Simulation summary

[PBEsol on HSE06 geometries] monoclinic ZrO2 (space group P21/c), Ge on Zr's site next to Si on Zr's site, charge -1, spin 1/2, about C1 symmetry, nucleus: Zr with 7 O at 2.05 to 2.27 Å, 3.64 Å from the atom with the most spin (remark: this charge is never the stable one; the isotropic part lacks core polarization): ⁹¹Zr anisotropic hyperfine coupling constant b (A∥ = a + 2b) = -1.30 MHz
[HSE06] HfZrO4 (space group Pc), silver-on-hafnium substitution, polar orthorhombic phase, Hf and Zr in alternate (001) planes, charge 0, spin 1/2, about C1 symmetry, nucleus: Zr with 7 O at 2.02 to 2.27 Å, 2.1 Å from the atom with the most spin (remark: hardly checked against measurements for such a metal; the isotropic part lacks core polarization): ⁹¹Zr anisotropic hyperfine coupling constant b (A∥ = a + 2b) = -0.38 MHz
[HSE06] wurtzite AlN, interstitial hydrogen paired with a zirconium-on-aluminum substitution, charge +1, spin 1/2, about Cs symmetry, nucleus: Zr with 5 N at 2.04 to 2.90 Å and 1 H at 2.09 Å, part of the defect, 2.09 Å from the atom with the most spin (remark: this charge is never the stable one; the isotropic part lacks core polarization): ⁹¹Zr anisotropic hyperfine coupling constant b (A∥ = a + 2b) = -13.4 MHz
[PBEsol on HSE06 geometries] ZrSiO4 (space group I41/amd), La on Zr's site next to a vacancy of O, charge +2, spin 1/2, about C1 symmetry, nucleus: Zr with 8 O at 2.05 to 2.31 Å, 2.12 Å from the atom with the most spin (remark: the defect's images may have set the spin's place; the isotropic part lacks core polarization): ⁹¹Zr anisotropic hyperfine coupling constant b (A∥ = a + 2b) = 0.37 MHz